Simulation summary

A (0001) slab of D019 SnMg$_3$ (10.3 Å thick film) was studied in LDA, where its density of states within about 0.2 eV of the Fermi level equals 0.360 states/eV per atom.
Within LDA, a two-dimensional structure of 3R-NbSe$_2$ (1 monolayer) is found to have a density of states within about 0.2 eV of the Fermi level of 0.868 states/eV per atom.
The (10-10) surface of Hf2TiC3 (space group P-3m1) (5.5 Å film) was studied in PBEsol, where its density of states within about 0.2 eV of the Fermi level equals 0.533 states/eV per atom.
A (110) surface slab of Li (thickness ≈ 7 Å, Ag substituted for the outermost Li) was studied in LDA, where its density of states within about 0.2 eV of the Fermi level equals 0.279 states/eV per atom.
Within r2SCAN, a (100) surface slab of Pd$_2$ThSi$_2$ (thickness ≈ 10 Å, Fe substituted for the outermost Pd) (remark: doubtful) is found to have a density of states within about 0.2 eV of the Fermi level of 0.732 states/eV per atom.
Within PBEsol, Sn$_3$Ge$_2$Si (space group No. 156) is found to have a density of states within about 0.2 eV of the Fermi level of 0.152 states/eV per atom, a shear modulus (Hill average) of 27.46 GPa, a Young's modulus (Hill average) of 70.18 GPa, an elastic constant C11 of 88.81 GPa, an elastic constant C12 of 33.94 GPa and an elastic constant C13 of 31.19 GPa.
Within AM05, a (0 0 1) slab of TiCr$_2$S$_4$ (space group No. 12) (15.8 Å thick film) is found to have a density of states within about 0.2 eV of the Fermi level of 0.648 states/eV per atom, a spin polarisation near the Fermi level of 21.70 % and a largest spin moment on one atom of 2.571 μB.
The (100) surface of TiSiGe (space group C2/m) (13.7 Å film) was studied in LDA, where its density of states within about 0.2 eV of the Fermi level equals 0.345 states/eV per atom.
A (0001) slab of dhcp Al (4.6 Å thick film) was studied in r2SCAN, where its density of states within about 0.2 eV of the Fermi level equals 0.559 states/eV per atom.
Within PBEsol, a (0 0 1) slab of Co$_2$Fe (space group No. 63) (6.1 Å thick film) is found to have a density of states within about 0.2 eV of the Fermi level of 1.156 states/eV per atom, a spin polarisation near the Fermi level of -66.61 % and a largest spin moment on one atom of 2.666 μB.
Within PBEsol, a (001) surface slab of NiSi (thickness ≈ 9 Å, Fe substituted for the outermost Ni) is found to have a density of states within about 0.2 eV of the Fermi level of 0.470 states/eV per atom, a spin polarisation near the Fermi level of 3.78 % and a largest spin moment on one atom of 0.875 μB.
Within PBE, rocksalt NbC is found to have a density of states within about 0.2 eV of the Fermi level of 0.372 states/eV per atom and a mean Fermi velocity of 7.988 10⁵ m/s.
A (1 0 0) slab of NiCuSrAs$_2$ (space group No. 119) (4.1 Å thick film) was studied in PBE (remark: doubtful), where its density of states within about 0.2 eV of the Fermi level equals 0.323 states/eV per atom.
The (010) surface of PtNiSi2 (space group Pmn21) (16.2 Å film) was studied in LDA, where its density of states within about 0.2 eV of the Fermi level equals 0.407 states/eV per atom.
A (1 0 0) slab of Al$_4$CuRu (space group No. 97) (12.0 Å thick film) was studied in LDA, where its density of states within about 0.2 eV of the Fermi level equals 0.512 states/eV per atom.
Within PBE, BaCaGa4P4 (space group P-3m1) is found to have a density of states within about 0.2 eV of the Fermi level of 0.042 states/eV per atom, a shear modulus (Hill average) of 43.28 GPa, a Young's modulus (Hill average) of 104.3 GPa, an elastic constant C11 of 117.6 GPa, an elastic constant C12 of 30.24 GPa and an elastic constant C13 of 29.00 GPa.
A (1 1 0) slab of LiInO (space group No. 123) (4.3 Å thick film) was studied in PBE, where its density of states within about 0.2 eV of the Fermi level equals 0.212 states/eV per atom.
Within PBEsol, a (1 0 0) slab of MoWSi$_4$ (space group No. 12) (7.8 Å thick film) is found to have a density of states within about 0.2 eV of the Fermi level of 0.525 states/eV per atom.
A (1 1 0) slab of monoclinic Nb$_6$C$_5$ (4.5 Å thick film) was studied in PBE, where its density of states within about 0.2 eV of the Fermi level equals 0.712 states/eV per atom.
Within PBE, a (1 0 0) slab of CuBaSbF (space group No. 129) (9.0 Å thick film) is found to have a density of states within about 0.2 eV of the Fermi level of 0.527 states/eV per atom.
Within PBEsol, a (101) surface slab of CuO (thickness ≈ 8 Å) is found to have a density of states within about 0.2 eV of the Fermi level of 0.694 states/eV per atom.
Within PBE, the (010) surface of Ta2NbTe6 (space group Cm) (3.6 Å film) is found to have a density of states within about 0.2 eV of the Fermi level of 0.855 states/eV per atom.
Within PBE, the (100) surface of WRuO4 (space group Cmmm) (13.6 Å film) is found to have a density of states within about 0.2 eV of the Fermi level of 0.598 states/eV per atom.
A two-dimensional structure of VS$_2$ (space group No. 194) (2 monolayers) was studied in PBE+D3(BJ), where its density of states within about 0.2 eV of the Fermi level equals 0.387 states/eV per atom, its spin polarisation near the Fermi level equals -20.50 % and its largest spin moment on one atom equals 0.801 μB.